First-principles data

crystal  space group  system  theory  density of states within about 0.2 eV of the Fermi energy [states/eV per atom]
TaSi4C3Ge2  P3m1, No. 156  under 0.5 GPa  DFT-LDA  0.298